First-principles data

Crystal, Symmetry, Method, Result
rhombohedral Sn₂GaPd₄Ca, R3̄m, DFT (r2SCAN), "ε″ (interband, 3 eV) 7.1; ε″ (interband, 5 eV) 5.9"
tetragonal Sn₄Sc₁₀N₃, I4/mmm, DFT (r2SCAN), "ε″ (interband, 3 eV) 11; ε″ (interband, 5 eV) 8.6"
hexagonal RuYP, P6̄2m, DFT (r2SCAN), "ε″ (interband, 3 eV) 15; ε″ (interband, 5 eV) 8.9"
tetragonal Al₄Ag₈Ba, I4/mmm, DFT (r2SCAN), "ε″ (interband, 3 eV) 8.7; ε″ (interband, 5 eV) 5.0"
hexagonal AuCu₂Mg₃Y₃, P6̄2m, DFT (r2SCAN), "ε″ (interband, 3 eV) 8.6; ε″ (interband, 5 eV) 5.7"
monoclinic Ag₅SbO₄, C2/m, DFT (r2SCAN), "ε″ (interband, 0.5 eV) 0.36; ε″ (interband, 0.75 eV) 2.8; ε″ (interband, 1 eV) 7.5; ε″ (interband, 1.25 eV) 6.6; ε″ (interband, 1.5 eV) 5.6; ε″ (interband, 2 eV) 4.6"
cubic AlRhRuMn, F4̄3m, DFT (r2SCAN), "ε″ (interband, 3 eV) 19; ε″ (interband, 5 eV) 7.3"
orthorhombic AlZn₅Ca₂, Cmcm, DFT (r2SCAN), "ε″ (interband, 0.5 eV) 102; ε″ (interband, 0.75 eV) 69; ε″ (interband, 1 eV) 48; ε″ (interband, 1.25 eV) 30; ε″ (interband, 1.5 eV) 20; ε″ (interband, 2 eV) 13"
tetragonal Cu₂RhMn, P4/mmm, DFT (r2SCAN), "ε″ (interband, 3 eV) 16; ε″ (interband, 5 eV) 6.6"
tetragonal SnPd₄Ba₂Sb₃, P4̄m2, DFT (r2SCAN), "ε″ (interband, 0.5 eV) 74; ε″ (interband, 0.75 eV) 29; ε″ (interband, 1 eV) 22; ε″ (interband, 1.25 eV) 20; ε″ (interband, 1.5 eV) 12; ε″ (interband, 2 eV) 7.3"
tetragonal AlPd₂MgLa, P4/nmm, DFT (r2SCAN), "ε″ (interband, 3 eV) 6.8; ε″ (interband, 5 eV) 4.8"
Hf4Ni3Pt, Pmm2, DFT (r2SCAN), "ε″ (interband, 3 eV) 12; ε″ (interband, 5 eV) 9.4"